First-principles data

Task: estimate the r2SCAN-D4//ωB97X-D3(BJ) result for the gas-phase dissociative electron attachment e⁻ + SiMe2F(NHSiMe3) → SiMe2F + NHSiMe3⁻ (remark: not checked against measurements).
Answer: thermodynamic energy threshold E_thr at 0 K 3.18 eV

Task: estimate the ωB97M-V//ωB97X-D3(BJ) result for the gas-phase reaction e + NiFCl → NiF + Cl⁺ + 2e (remark: not checked against measurements).
Answer: thermodynamic energy threshold E_thr at 0 K 17.12 eV

Task: estimate the r2SCAN-D4//ωB97X-D3(BJ) result for the gas-phase DEA reaction CH3CHF + e⁻ → CH3CF⁻ + H (parent molecule: 1-fluoroethyl radical) (remark: not checked against measurements).
Answer: thermodynamic energy threshold E_thr at 0 K 3.49 eV

Q: What does ωB97M-V//ωB97X-D3(BJ) give for the gas-phase ion-pair formation e⁻ + Cu(allyl) → Cu⁻ + allyl⁺ + e⁻ (remark: not checked against measurements)?
A: The thermodynamic energy threshold E_thr at 0 K is 8.71 eV.

Q: What does PBE0-D3(BJ)//ωB97X-D3(BJ) give for the gas-phase DI process e⁻ + Fe(CO)3(PH3) → 2e⁻ + Fe(CO)3⁺ + PH3 (remark: not checked against measurements; a ground state's spin is unsure)?
A: The thermodynamic energy threshold E_thr at 0 K is 8.27 eV.

Task: estimate the B2GP-PLYP-D3(BJ)//ωB97X-D3(BJ) result for the gas-phase ion-pair formation e⁻ + Hf(OtBu)3 → Hf(OtBu)2⁺ + OtBu⁻ + e⁻ (remark: not checked against measurements).
Answer: thermodynamic energy threshold E_thr at 0 K 9.08 eV

Task: estimate the PBE0-D3(BJ)//ωB97X-D3(BJ) result for the gas-phase dissociative ionization e⁻ + Se(OH)(OEt) → Se(OH) + OEt⁺ (rearranged) + 2 e⁻ (remark: not checked against measurements).
Answer: thermodynamic energy threshold E_thr at 0 K 8.68 eV

Q: What does PBE0-D3(BJ)//ωB97X-D3(BJ) give for the gas-phase electron-impact dissociative ionization CoCl(CO)3 + e⁻ → CO⁺ + CoCl(CO)2 + 2e⁻ (remark: not checked against measurements; a ground state's spin is unsure)?
A: The thermodynamic energy threshold E_thr at 0 K is 14.95 eV.

Task: estimate the r2SCAN-D4//ωB97X-D3(BJ) result for the gas-phase DI process e⁻ + SeCl(SH) → 2e⁻ + SeCl⁺ + SH (remark: not checked against measurements).
Answer: thermodynamic energy threshold E_thr at 0 K 11.65 eV

Q: What does ωB97M-V//ωB97X-D3(BJ) give for TaClBr3⁺ formation from gas-phase TaCl2Br3 (e⁻ + TaCl2Br3 → TaClBr3⁺ + Cl + 2e⁻) (remark: not checked against measurements)?
A: The thermodynamic energy threshold E_thr at 0 K is 10.53 eV.

Q: What does B2GP-PLYP-D3(BJ)//ωB97X-D3(BJ) give for the gas-phase electron-impact dissociative ionization InH3(OH2) + e⁻ → H2O⁺ + InH3 + 2e⁻ (remark: not checked against measurements)?
A: The thermodynamic energy threshold E_thr at 0 K is 12.90 eV.

Task: estimate the PBE0-D3(BJ)//ωB97X-D3(BJ) result for the gas-phase electron-impact dissociative ionization LiF + e⁻ → F⁺ + Li + 2e⁻ (remark: not checked against measurements).
Answer: thermodynamic energy threshold E_thr at 0 K 23.04 eV

Q: What does ωB97M-V//ωB97X-D3(BJ) give for the gas-phase dissociative electron attachment e⁻ + GeEt2Cl2 → GeEtCl2 + C2H5⁻ (remark: not checked against measurements)?
A: The thermodynamic energy threshold E_thr at 0 K is 3.45 eV.

Q: What does ωB97M-V//ωB97X-D3(BJ) give for the gas-phase dissociative electron attachment e⁻ + ZnMe(CH2tBu) → ZnMe + CH2tBu⁻ (remark: not checked against measurements)?
A: The thermodynamic energy threshold E_thr at 0 K is 2.92 eV.

Q: What does B2GP-PLYP-D3(BJ)//ωB97X-D3(BJ) give for the gas-phase dissociative ionization e⁻ + GeMe3(CH2Ph) → GeMe2(CH2Ph) + CH3⁺ + 2 e⁻ (remark: not checked against measurements)?
A: The thermodynamic energy threshold E_thr at 0 K is 13.15 eV.

Q: What does r2SCAN-D4//ωB97X-D3(BJ) give for the gas-phase dissociative ionization e⁻ + AsCl2(NCO) → AsCl(NCO) + Cl⁺ + 2 e⁻ (remark: not checked against measurements)?
A: The thermodynamic energy threshold E_thr at 0 K is 16.21 eV.